r²SCAN run on SeTi (Pnma, #62), (101) surface plane, Se-terminated, with Ti₂Se beneath finished: scalar surface stress ½ Tr f (positive if tensile) = 2.0 N/m
r²SCAN run on Cr₃Sc₂Si₄ (P4₁2₁2, #92), (110) surface plane, Sc₄CrSi₄-terminated, with 2 Si beneath finished: scalar surface stress ½ Tr f (positive if tensile) = 1.2 N/m